TiPdNiAl (F-43m) by PBEsol -> bulk elastic modulus 176 GPa
V6IrAu (Pm-3) by PBEsol -> bulk elastic modulus 234 GPa
Hf2TiGe2 (P4/mbm) by PET-OMat-S (machine-learned potential) -> bulk elastic modulus 133 GPa
TaPt3Ni (C2/c) by PBEsol -> bulk elastic modulus 277 GPa
PtTeCl2 (P-1) by rVV10 -> bulk elastic modulus 30 GPa
BaMgPb (P4/nmm) by PET-OMAD-S (machine-learned potential) -> bulk elastic modulus 26 GPa
YCu4Zn2 (I4/mmm) by PBEsol -> bulk elastic modulus 118 GPa
Cs2K3NaI6 (Cm) by MACE-MPA-0 (machine-learned potential) -> bulk elastic modulus 11 GPa
AsP3 (R3) by LDA -> bulk elastic modulus 48 GPa
zinc-blende CdS (F-43m) by PBEsol+D3(BJ) -> bulk elastic modulus 67 GPa; vs measured: CdS (wurtzite, P63mc): bulk modulus 62 GPa (298 K)
Ca2Nb4IrPt3 (Amm2) by PBEsol -> bulk elastic modulus 127 GPa
La3Co2Ga3 (C2/m) by MACE-MPA-0 (machine-learned potential) -> bulk elastic modulus 64 GPa